{"compound": "simple cubic Bi", "space_group": "Pm-3m", "method": "r2SCAN+rVV10", "ΔE_hull [meV atom⁻¹]": 48, "cohesive energy E_c [eV atom⁻¹]": 2.50, "volumetric mass density [g/cm³]": 10.2, "ΔE_f with SOC [eV atom⁻¹]": 0.101, "expt.": "Bi (R-3m): cohesive energy = 2.18 eV per atom (0 K); Bi (native bismuth, R-3m): density = 9.8 g/cm³"}
{"compound": "C₁₃H₇Cl₃O₂", "space_group": "P-1", "method": "r2SCAN+rVV10", "a-axis hole effective mass [m_e]": 2.4, "effective mass of holes at 8° to the ac-plane normal [m_e]": 46}
{"compound": "HgReO4", "space_group": "P21/c", "method": "HSE06", "calculated minimum direct band gap [eV]": 3.60, "calculated band-gap energy (incl. SOC) [eV]": 3.58, "calculated minimum direct band gap with spin-orbit coupling [eV]": 3.58}
{"compound": "CdPa₂NpO₈", "space_group": "I-4m2", "method": "r2SCAN", "electron effective mass m* [m_e]": 8.30}
{"compound": "Sr₉Sn₃O₂", "space_group": "P-3m1", "method": "r2SCAN", "nearest-neighbour Sr–O distance [angstrom]": 2.55, "nearest-neighbour Sr–Sn distance [angstrom]": 3.68}
{"compound": "Zr4Pd2N", "space_group": "Fd-3m", "method": "r2SCAN", "D(E_F) [per eV per atom]": 0.64}
{"compound": "RbKSeO₃", "space_group": "P-3m1", "method": "r2SCAN", "average QTAIM charge of Rb [e]": 0.86, "average QTAIM charge of K [e]": 0.87, "average QTAIM charge of Se [e]": 1.93, "average QTAIM charge of O [e]": -1.22}
{"compound": "AgPdSe₄", "space_group": "P2/c", "method": "r2SCAN", "interband imaginary permittivity ε″ at 3 eV": 12, "interband imaginary permittivity ε″ at 5 eV": 5.3}
{"compound": "Cu3Ag", "space_group": "R-3m", "method": "r2SCAN", "interband imaginary permittivity ε″ at 0.5 eV": 14, "interband imaginary permittivity ε″ at 0.75 eV": 3.8, "interband imaginary permittivity ε″ at 1 eV": 1.6, "interband imaginary permittivity ε″ at 1.25 eV": 0.81, "interband imaginary permittivity ε″ at 1.5 eV": 0.69, "interband imaginary permittivity ε″ at 2 eV": 5.8}
{"compound": "VMo2Si", "space_group": "Ama2", "method": "r2SCAN", "mean atomic volume [A^3/atom]": 13.9}
{"compound": "Bi₂Nb₃Se₆", "space_group": "P6₃/mcm", "method": "r2SCAN+rVV10", "ħω_p (intraband, unscreened) [eV]": 2.10, "lowest plasmon energy [eV]": 19.30, "absorptance averaged over the solar spectrum in the opaque limit [%]": 60, "visible transmittance T_vis at a film thickness of 10 nm [%]": 36, "spectral extent of optical hyperbolicity [eV]": 0.00, "interband ε_2 averaged over 800–2500 nm": 8.7}
{"compound": "La₂FeSnO₆", "space_group": "R-3", "method": "r2SCAN+U", "net magnetization [μB per atom]": 0.00}